{"formula": "La₃RuPd₂", "sg": "Cmmm, No. 65", "xc": "r²SCAN", "electron occupation of the 5d subshell per lanthanum atom": 2.1, "occupied La 5d band center relative to the Fermi level [eV]": -2.32, "electron occupation of the 4f subshell per lanthanum atom": 0.2, "occupied La 4f band center relative to the Fermi level [eV]": -1.87, "electron occupation of the 4d subshell per ruthenium atom": 7.4, "occupied Ru 4d band center relative to the Fermi level [eV]": -1.64}
{"formula": "ScTiRh6", "sg": "P4/mmm", "xc": "r²SCAN", "electron occupation of the 3d subshell per scandium atom": 1.8, "occupied Sc 3d band center relative to the Fermi level [eV]": -2.52, "electron occupation of the 3d subshell per titanium atom": 2.7, "occupied Ti 3d band center relative to the Fermi level [eV]": -2.53, "electron occupation of the 4d subshell per rhodium atom": 8.3, "occupied Rh 4d band center relative to the Fermi level [eV]": -2.71}
{"formula": "BaAu₂Ga", "sg": "Pmmn, No. 59", "xc": "r²SCAN", "electron occupation of the 4p subshell per gallium atom": 2.6, "occupied Ga 4p band center relative to the Fermi level [eV]": -2.95}
{"formula": "KLi₂LaI₆", "sg": "R3, No. 146", "xc": "r2SCAN+rVV10", "electron occupation of the 3p subshell per potassium atom": 6.0, "occupied K 3p band center relative to the valence band maximum [eV]": -12.53, "electron occupation of the 5d subshell per lanthanum atom": 1.7, "electron occupation of the 4f subshell per lanthanum atom": 0.2, "occupied La 4f band center relative to the valence band maximum [eV]": -0.69, "electron occupation of the 5p subshell per iodine atom": 5.5}
{"formula": "Ba2ScIrO6", "sg": "Fm-3m", "xc": "r²SCAN", "electron occupation of the 2p subshell per oxygen atom": 5.1, "occupied O 2p band center relative to the Fermi level [eV]": -3.55}
{"formula": "LaPdAuGa₂", "sg": "P4/nmm, No. 129", "xc": "r²SCAN", "electron occupation of the 5d subshell per lanthanum atom": 2.0, "occupied La 5d band center relative to the Fermi level [eV]": -2.54, "electron occupation of the 4f subshell per lanthanum atom": 0.2, "occupied La 4f band center relative to the Fermi level [eV]": -1.90, "electron occupation of the 4d subshell per palladium atom": 9.2, "occupied Pd 4d band center relative to the Fermi level [eV]": -3.34}
{"formula": "La₂Ge₉", "sg": "Pmmn, No. 59", "xc": "r²SCAN", "electron occupation of the 5d subshell per lanthanum atom": 2.2, "occupied La 5d band center relative to the Fermi level [eV]": -2.66, "electron occupation of the 4f subshell per lanthanum atom": 0.2, "occupied La 4f band center relative to the Fermi level [eV]": -1.41, "electron occupation of the 4s subshell per germanium atom": 1.4, "occupied Ge 4s band center relative to the Fermi level [eV]": -8.23}
{"formula": "Sr₂Ag₅Al₅", "sg": "Amm2, No. 38", "xc": "r²SCAN", "electron occupation of the 4d subshell per silver atom": 9.8, "occupied Ag 4d band center relative to the Fermi level [eV]": -5.52, "electron occupation of the 3p subshell per aluminum atom": 2.7, "occupied Al 3p band center relative to the Fermi level [eV]": -3.11}
{"formula": "Cs3InBr6", "sg": "P42/m", "xc": "r2SCAN+rVV10", "electron occupation of the 5p subshell per cesium atom": 6.0, "occupied Cs 5p band center relative to the valence band maximum [eV]": -6.56, "electron occupation of the 5s subshell per indium atom": 0.9, "occupied In 5s band center relative to the valence band maximum [eV]": -5.26, "electron occupation of the 5p subshell per indium atom": 1.5, "electron occupation of the 4p subshell per bromine atom": 5.6}
{"formula": "AuCrS₄", "sg": "P2/m, No. 10", "xc": "r²SCAN", "electron occupation of the 5d subshell per gold atom": 9.1, "occupied Au 5d band center relative to the valence band maximum [eV]": -5.08, "electron occupation of the 3d subshell per chromium atom": 4.7, "occupied Cr 3d band center relative to the valence band maximum [eV]": -2.67, "electron occupation of the 3p subshell per sulfur atom": 4.5, "occupied S 3p band center relative to the valence band maximum [eV]": -3.76}
{"formula": "La2Ni4AuSi3", "sg": "P-4m2", "xc": "r²SCAN", "electron occupation of the 5d subshell per lanthanum atom": 2.3, "occupied La 5d band center relative to the Fermi level [eV]": -2.93, "electron occupation of the 4f subshell per lanthanum atom": 0.2, "occupied La 4f band center relative to the Fermi level [eV]": -2.00, "electron occupation of the 3d subshell per nickel atom": 8.9, "occupied Ni 3d band center relative to the Fermi level [eV]": -1.96}
{"formula": "CsTl2LaCl6", "sg": "R3", "xc": "r2SCAN+rVV10", "electron occupation of the 5p subshell per cesium atom": 6.0, "occupied Cs 5p band center relative to the valence band maximum [eV]": -6.50, "electron occupation of the 6s subshell per thallium atom": 2.0, "occupied Tl 6s band center relative to the valence band maximum [eV]": -2.82, "electron occupation of the 6p subshell per thallium atom": 0.7, "electron occupation of the 5d subshell per lanthanum atom": 1.5}
{"formula": "MgRhPdAl", "sg": "F4̄3m, No. 216", "xc": "r²SCAN", "electron occupation of the 4d subshell per rhodium atom": 8.7, "occupied Rh 4d band center relative to the Fermi level [eV]": -2.83, "electron occupation of the 4d subshell per palladium atom": 9.4, "occupied Pd 4d band center relative to the Fermi level [eV]": -4.08, "electron occupation of the 3p subshell per aluminum atom": 2.4, "occupied Al 3p band center relative to the Fermi level [eV]": -3.93}
{"formula": "La₂CoSe", "sg": "Cmcm, No. 63", "xc": "r2SCAN+rVV10", "electron occupation of the 4p subshell per selenium atom": 4.4, "occupied Se 4p band center relative to the Fermi level [eV]": -4.41}
{"formula": "PbTiSiO₅", "sg": "C2/c, No. 15", "xc": "r²SCAN", "electron occupation of the 6s subshell per lead atom": 1.9, "occupied Pb 6s band center relative to the valence band maximum [eV]": -5.26, "electron occupation of the 6p subshell per lead atom": 0.8, "occupied Pb 6p band center relative to the valence band maximum [eV]": -3.92, "electron occupation of the 3d subshell per titanium atom": 1.9, "occupied Ti 3d band center relative to the valence band maximum [eV]": -4.01}
{"formula": "LaCo₃Si₂", "sg": "P6/mmm, No. 191", "xc": "r²SCAN", "electron occupation of the 3p subshell per silicon atom": 2.9, "occupied Si 3p band center relative to the Fermi level [eV]": -3.96}
{"formula": "ZrPt₆Ga", "sg": "P4/mmm, No. 123", "xc": "r²SCAN", "electron occupation of the 4p subshell per gallium atom": 2.1, "occupied Ga 4p band center relative to the Fermi level [eV]": -4.98}
{"formula": "AgBi₃Se₅", "sg": "C2/m, No. 12", "xc": "r2SCAN+rVV10", "electron occupation of the 4d subshell per silver atom": 9.8, "occupied Ag 4d band center relative to the valence band maximum [eV]": -3.55, "electron occupation of the 6s subshell per bismuth atom": 2.0, "occupied Bi 6s band center relative to the valence band maximum [eV]": -10.76, "electron occupation of the 6p subshell per bismuth atom": 2.3, "electron occupation of the 4p subshell per selenium atom": 4.6}
{"formula": "Sc₃Fe₄Ge₂Si₂", "sg": "Immm, No. 71", "xc": "r²SCAN", "electron occupation of the 3d subshell per scandium atom": 1.9, "occupied Sc 3d band center relative to the Fermi level [eV]": -2.16, "electron occupation of the 3d subshell per iron atom": 6.8, "occupied Fe 3d band center relative to the Fermi level [eV]": -2.63, "electron occupation of the 4s subshell per germanium atom": 1.4, "occupied Ge 4s band center relative to the Fermi level [eV]": -9.00}
{"formula": "Sc₅Si₂Sb₂", "sg": "Cmce, No. 64", "xc": "r²SCAN", "electron occupation of the 5p subshell per antimony atom": 4.0, "occupied Sb 5p band center relative to the Fermi level [eV]": -3.03}
{"formula": "TiNb₂Se₂S₄", "sg": "R3m, No. 160", "xc": "r2SCAN+rVV10", "electron occupation of the 3d subshell per titanium atom": 2.7, "occupied Ti 3d band center relative to the Fermi level [eV]": -2.34, "electron occupation of the 4d subshell per niobium atom": 3.9, "electron occupation of the 4p subshell per selenium atom": 4.4, "occupied Se 4p band center relative to the Fermi level [eV]": -2.60, "electron occupation of the 3p subshell per sulfur atom": 4.4}
{"formula": "Sc₄CSb₂", "sg": "I4/mmm, No. 139", "xc": "r²SCAN", "electron occupation of the 5p subshell per antimony atom": 4.0, "occupied Sb 5p band center relative to the Fermi level [eV]": -3.40}
{"formula": "silicon(IV) oxide", "sg": "P1̄, No. 2", "xc": "r²SCAN", "electron occupation of the 3p subshell per silicon atom": 0.9, "occupied Si 3p band center relative to the valence band maximum [eV]": -4.51, "electron occupation of the 2p subshell per oxygen atom": 5.2, "occupied O 2p band center relative to the valence band maximum [eV]": -2.65}
{"formula": "Dy₃S₂Cl₅", "sg": "Pnma, No. 62", "xc": "r²SCAN", "electron occupation of the 5d subshell per dysprosium atom": 1.7, "electron occupation of the 3p subshell per sulfur atom": 4.7, "occupied S 3p band center relative to the valence band maximum [eV]": -1.27, "electron occupation of the 3p subshell per chlorine atom": 5.4, "occupied Cl 3p band center relative to the valence band maximum [eV]": -2.75}
{"formula": "La8AuZn2", "sg": "C2/m", "xc": "r²SCAN", "electron occupation of the 5d subshell per lanthanum atom": 2.4, "occupied La 5d band center relative to the Fermi level [eV]": -1.12, "electron occupation of the 4f subshell per lanthanum atom": 0.1, "occupied La 4f band center relative to the Fermi level [eV]": -0.81, "electron occupation of the 5d subshell per gold atom": 9.5, "occupied Au 5d band center relative to the Fermi level [eV]": -5.02}
{"formula": "PbUF₆", "sg": "Fm3̄m, No. 225", "xc": "r2SCAN+U", "electron occupation of the 6s subshell per lead atom": 1.9, "occupied Pb 6s band center relative to the valence band maximum [eV]": -6.39, "electron occupation of the 6p subshell per lead atom": 0.6, "occupied Pb 6p band center relative to the valence band maximum [eV]": -5.79, "electron occupation of the 6d subshell per uranium atom": 1.1, "occupied U 6d band center relative to the valence band maximum [eV]": -5.50}
{"formula": "BaNiZn₃", "sg": "Cmcm, No. 63", "xc": "r²SCAN", "electron occupation of the 5p subshell per barium atom": 6.0, "occupied Ba 5p band center relative to the Fermi level [eV]": -13.86, "electron occupation of the 3d subshell per nickel atom": 9.1, "occupied Ni 3d band center relative to the Fermi level [eV]": -1.64, "electron occupation of the 3d subshell per zinc atom": 10, "occupied Zn 3d band center relative to the Fermi level [eV]": -7.34}
{"formula": "Y₂Rh₃Ir₂B₄", "sg": "Fmmm, No. 69", "xc": "r²SCAN", "electron occupation of the 4d subshell per yttrium atom": 1.9, "occupied Y 4d band center relative to the Fermi level [eV]": -3.30, "electron occupation of the 4d subshell per rhodium atom": 8.1, "occupied Rh 4d band center relative to the Fermi level [eV]": -4.13, "electron occupation of the 5d subshell per iridium atom": 7.8, "occupied Ir 5d band center relative to the Fermi level [eV]": -3.93}
{"formula": "SrPd₄Ge", "sg": "C2/m, No. 12", "xc": "r²SCAN", "electron occupation of the 4d subshell per palladium atom": 9.4, "occupied Pd 4d band center relative to the Fermi level [eV]": -2.79, "electron occupation of the 4s subshell per germanium atom": 1.5, "occupied Ge 4s band center relative to the Fermi level [eV]": -9.01, "electron occupation of the 4p subshell per germanium atom": 2.7, "occupied Ge 4p band center relative to the Fermi level [eV]": -3.87}
{"formula": "NiGaAl", "sg": "Pnma, No. 62", "xc": "r²SCAN", "electron occupation of the 3p subshell per aluminum atom": 2.1, "occupied Al 3p band center relative to the Fermi level [eV]": -4.17}
{"formula": "A-site-ordered perovskite YCu₃Mn₄O₁₂", "xc": "r2SCAN+U", "electron occupation of the 4d subshell per yttrium atom": 1.1, "occupied Y 4d band center relative to the Fermi level [eV]": -4.35, "electron occupation of the 3d subshell per copper atom": 9.2, "occupied Cu 3d band center relative to the Fermi level [eV]": -2.70, "electron occupation of the 3d subshell per manganese atom": 4.8, "occupied Mn 3d band center relative to the Fermi level [eV]": -4.99}
{"formula": "Mg5Al2Sn", "sg": "I4/mcm", "xc": "r²SCAN", "electron occupation of the 3p subshell per aluminum atom": 3.2, "occupied Al 3p band center relative to the Fermi level [eV]": -2.73, "electron occupation of the 5s subshell per tin atom": 1.8, "occupied Sn 5s band center relative to the Fermi level [eV]": -7.68, "electron occupation of the 5p subshell per tin atom": 4.1, "occupied Sn 5p band center relative to the Fermi level [eV]": -2.72}